Computed values

compound, space group, case, functional, remark, result
Mn2BaGe2(100) surface, "I4/mmm, No. 139", 4.0 Å film, HSE06 hybrid DFT, -, calculated band gap 0.00 eV
B2 NiAl, Pm-3m, "Ta substituting for Ni, 1 in 16", MS-PBEl, doubtful: it includes the strain energy of another functional's geometry, substitution energy 2.93 eV
Bi2CaO4(110) surface, "Fdd2, No. 43", 8.2 Å film, HSE06 hybrid DFT, -, electron affinity 1.72 eV
WV6O12, "R-3, No. 148", -, PET-OMat-S (machine-learned potential), -, lowest optical phonon at the zone centre (negative if imaginary) 134.7 cm⁻¹
Hf5Si3, P63/mcm, "In substituting for Si, 1 in 12", r2SCAN+rVV10, -, density of states within about 0.4 eV of the Fermi level 0.447 states/eV per atom
VRb2F2Cl4, "C2/m, No. 12", -, r2SCAN meta-GGA, -, lattice constant a 9.108 Å; lattice constant b 10.05 Å; lattice constant c 6.726 Å
Al6CuNi3Pt2, "Cm, No. 8", -, HISS, -, density of states within about 0.4 eV of the Fermi level 0.204 states/eV per atom
Al2In2PSb3(010) surface, "Cm, No. 8", 4.4 Å film, HSEsol, -, calculated smallest direct gap 2.188 eV